Simulation summary

PBE+D3(BJ) run on 4H-tin disulfide, nanosheet, 3-layer finished: cleavage energy Ecl = 0.34 J/m²
PBE+D3(BJ) run on BiSb3Te6 [Cm, #8], nanosheet, 2-layer finished: cleavage energy Ecl = 0.63 J/m²
r²SCAN+D3(BJ) run on MoWSe4 [Cm, #8], nanosheet, 2-layer finished: cleavage energy Ecl = 0.46 J/m²
DFT (LDA) run on LiOH [P4/nmm], sheet, 4 layers finished: cleavage energy Ecl = 0.35 J/m²